DFT results

At the ωB97M-V without VV10//ωB97X-D3(BJ) level, gaseous YCl3(NH3) (name: amminetrichloroyttrium) shows an electric dipole moment of 5.01 D.
According to r²SCAN, an O atom (bonded to 2 In and 1 Zn; to 2 In and 2 Zn without the defect; 2.70 Å from the defect) at an O vacancy holding two H (charge +2; as one H on metal and a hydroxyl; the missing O was bonded to 1 In, 1 Ga and 2 Zn; nearest metals Zn at 1.7 Å, Ga at 2.0 Å, Zn at 2.1 Å, In at 3.0 Å and Ga at 3.4 Å) in amorphous oxide with a metal composition of In:Ga:Zn = 3:1:2 (remark: such values missed their lab check; a learned potential made the glass; includes a lasting rearrangement of the glass) has an electric quadrupole coupling constant C_Q of the O-17 nucleus of 4.01 MHz and a quadrupolar asymmetry parameter η_Q of 0.66.
At the r2SCAN+rVV10//rev-vdW-DF2 level, CH2NH2* ⟶ CH2NH* + H* at the Si-terminated (011) facet of PtSi (lattice constants b < a < c) (remark: not checked against measurements) shows a Δ_rE for separately adsorbed species of -0.56 eV.
According to r2SCAN+rVV10//rev-vdW-DF2, the reaction H2* + I* → HI* + H* on Al-terminated γ-TiAl(110) (remark: not checked against measurements; the slab's lower magnetic state isn't used) has a Δ_rE for separately adsorbed species of 0.64 eV.